Simulation summary

Mg5Pd4Al4 (I4/m, no. 87) was studied in r2SCAN, where its interband ε2 (3 eV) equals 7.6 and its interband ε2 (5 eV) equals 4.3.

TiWRh6 (P4/mmm, no. 123) was studied in r2SCAN, where its interband ε2 (3 eV) equals 32 and its interband ε2 (5 eV) equals 7.8.

TiIrAu (C2/m) was studied in r2SCAN, where its interband ε2 (0.5 eV) equals 42, its interband ε2 (0.75 eV) equals 28, its interband ε2 (1 eV) equals 26, its interband ε2 (1.25 eV) equals 27, its interband ε2 (1.5 eV) equals 29 and its interband ε2 (2 eV) equals 28.

YRh2Al3 (P6/mmm) was studied in r2SCAN, where its interband ε2 (0.5 eV) equals 76, its interband ε2 (0.75 eV) equals 45, its interband ε2 (1 eV) equals 32, its interband ε2 (1.25 eV) equals 19, its interband ε2 (1.5 eV) equals 10 and its interband ε2 (2 eV) equals 7.4.

Within r2SCAN, Cr3Mn (Immm) is found to have an interband ε2 (3 eV) of 18 and an interband ε2 (5 eV) of 11.

CaRhIr2Ga4 (R-3m, no. 166) was studied in r2SCAN, where its interband ε2 (0.5 eV) equals 51, its interband ε2 (0.75 eV) equals 34, its interband ε2 (1 eV) equals 25, its interband ε2 (1.25 eV) equals 21, its interband ε2 (1.5 eV) equals 20 and its interband ε2 (2 eV) equals 22.

Zr2CuAl5 (Pbam, no. 55) was studied in r2SCAN, where its interband ε2 (3 eV) equals 16 and its interband ε2 (5 eV) equals 13.

CeCo4B4-type DyRh4B4 was studied in r2SCAN, where its interband ε2 (0.5 eV) equals 50, its interband ε2 (0.75 eV) equals 40, its interband ε2 (1 eV) equals 25, its interband ε2 (1.25 eV) equals 27, its interband ε2 (1.5 eV) equals 27 and its interband ε2 (2 eV) equals 19.

LaNi2Zn10 (Fmmm) was studied in r2SCAN, where its interband ε2 (3 eV) equals 12 and its interband ε2 (5 eV) equals 6.9.

Within r2SCAN, BaNiZn2Ga (P4/mmm, no. 123) is found to have an interband ε2 (0.5 eV) of 9.1, an interband ε2 (0.75 eV) of 8.6, an interband ε2 (1 eV) of 15, an interband ε2 (1.25 eV) of 16, an interband ε2 (1.5 eV) of 16 and an interband ε2 (2 eV) of 26.

Zr2O (P42/mnm) was studied in r2SCAN, where its interband ε2 (0.5 eV) equals 21, its interband ε2 (0.75 eV) equals 22, its interband ε2 (1 eV) equals 22, its interband ε2 (1.25 eV) equals 17, its interband ε2 (1.5 eV) equals 13 and its interband ε2 (2 eV) equals 18.

CaHfZn (P4/nmm) was studied in r2SCAN, where its interband ε2 (0.5 eV) equals 40, its interband ε2 (0.75 eV) equals 24, its interband ε2 (1 eV) equals 21, its interband ε2 (1.25 eV) equals 27, its interband ε2 (1.5 eV) equals 25 and its interband ε2 (2 eV) equals 13.

Within r2SCAN, ScIr2Si4 (Pnma, no. 62) is found to have an interband ε2 (3 eV) of 16 and an interband ε2 (5 eV) of 9.8.

Within r2SCAN, TbRh2Si2 (I4/mmm, no. 139) is found to have an interband ε2 (3 eV) of 9.6 and an interband ε2 (5 eV) of 6.9.

BaMgAgZn2 (Imm2, no. 44) was studied in r2SCAN, where its interband ε2 (0.5 eV) equals 83, its interband ε2 (0.75 eV) equals 53, its interband ε2 (1 eV) equals 40, its interband ε2 (1.25 eV) equals 28, its interband ε2 (1.5 eV) equals 21 and its interband ε2 (2 eV) equals 7.7.

Within r2SCAN, Y2HfAg (P4/mmm, no. 123) is found to have an interband ε2 (3 eV) of 9.8 and an interband ε2 (5 eV) of 4.2.

Within r2SCAN, PtAu2Zn4 (Cmmm, no. 65) is found to have an interband ε2 (3 eV) of 7.6 and an interband ε2 (5 eV) of 5.1.

Sc3AgC (Imma, no. 74) was studied in r2SCAN, where its interband ε2 (3 eV) equals 12 and its interband ε2 (5 eV) equals 7.7.

Within r²SCAN+rVV10, Ta2S8I (I422, no. 97) is found to have an interband ε2 (3 eV) of 8.4 and an interband ε2 (5 eV) of 7.4.

Ba2PdZn6Al (R-3m) was studied in r2SCAN, where its interband ε2 (3 eV) equals 9.5 and its interband ε2 (5 eV) equals 4.4.

Within r2SCAN, BaLaAu2Zn2 (P-3m1, no. 164) is found to have an interband ε2 (0.5 eV) of 68, an interband ε2 (0.75 eV) of 58, an interband ε2 (1 eV) of 45, an interband ε2 (1.25 eV) of 23, an interband ε2 (1.5 eV) of 16 and an interband ε2 (2 eV) of 8.6.

Within r2SCAN, Sr2Pd3Sb (R-3m, no. 166) is found to have an interband ε2 (0.5 eV) of 52, an interband ε2 (0.75 eV) of 46, an interband ε2 (1 eV) of 41, an interband ε2 (1.25 eV) of 20, an interband ε2 (1.5 eV) of 13 and an interband ε2 (2 eV) of 12.

Hf4CuC2 (Cmcm, no. 63) was studied in r2SCAN, where its interband ε2 (0.5 eV) equals 48, its interband ε2 (0.75 eV) equals 31, its interband ε2 (1 eV) equals 25, its interband ε2 (1.25 eV) equals 27, its interband ε2 (1.5 eV) equals 21 and its interband ε2 (2 eV) equals 12.

VWCoIr (Pmmm, no. 47) was studied in r2SCAN, where its interband ε2 (3 eV) equals 24 and its interband ε2 (5 eV) equals 12.